First-principles data

- P21/c-phase HfO2 with an uncompensated oxygen-vacancy concentration of 1.56% of oxygen sites, constrained to polar-phase (001) (ε_biaxial = 0%), own most stable orientation, Hf32O63 per cell: HSE06 on r²SCAN+rVV10 geometries (remark: not checked against measurements) theoretical bandgap (counting any defect levels) 2.67 eV
- OH-covered amorphous SiO2 (4.1 nm⁻²), etch step (*O)3Si(OH) + HCl(g) → (*O)3SiCl + H2O(g) (HCl replacing OH), initial first coordination shell of one Si: four O neighbors at 1.60, 1.63, 1.64, 1.64 Å, in-plane cell area 1.45 nm²: r²SCAN+rVV10 (remark: one patch of a glass that a learned potential made; one site of one small amorphous model; the surface is metastable, as it has a lower form) Si-Cl separation at the saddle point (bond formed in the reaction) 2.57 Å, O-H separation at the saddle point (bond formed in the reaction) 1.02 Å, interatomic Cl-H distance in the activated complex (bond cleaved by the reaction) 1.91 Å, interatomic Si-O distance in the activated complex (bond cleaved by the reaction) 1.80 Å, lower-bound estimate of the imaginary harmonic frequency at the transition state 172 cm-1
- gaseous Si(nPr)(OMe)2, name: dimethoxo(propyl)silicon: ωB97X-D3(BJ) Hirshfeld charge on Si 0.35 e, Hirshfeld charge on the propyl ligand -0.06 e, minimum Hirshfeld charge of any OMe ligand -0.15 e, most positive Hirshfeld (stockholder) charge on a coordinated methoxy group -0.14 e, Hirshfeld Nα − Nβ for the Si atom 0.69, Hirshfeld spin population on the propyl ligand 0.12
- otherwise H-covered Si(110), reaction GeCl2(g) → GeCl2* (addition to dangling bonds; the Ge atom bridges the two sites) at two bonded surface atoms (bare Si and bare Si), 1.25 nm² cell: HSE06-D3(BJ)//r²SCAN+rVV10 with a CCSD(T) cluster correction (remark: not checked against measurements; one of the step's bonds has already formed) E_ads before reaction (negative = bound) -0.84 eV